compound & space group & system & method & n at 589 nm (HSE06, for ħω < direct Eg) & Δn at 589 nm (HSE06 bands, for hν < direct Eg) \\
\hline
alpha-Ga2O3 & R-3c, rhombohedral & wavelength: 589 & HSE06 with independent particles, at 589 nm & 1.91 & 0.025 \\
PdNiF6 & R-3, rhombohedral & wavelength: 589 & HSE06 with independent particles, at 589 nm & 1.95 & 0.043 \\
Sc2O3 & R-3c, rhombohedral & wavelength: 589 & HSE06 with independent particles, at 589 nm & 1.98 & 0.054 \\
CsTaSBr4 & C2 & wavelength: 589 & HSE06 with independent particles, at 589 nm & 2.06 & 0.086 \\
WSc2O6 & P42/mnm, tetragonal & wavelength: 589 & HSE06 with independent particles, at 589 nm & 2.19 & 0.083 \\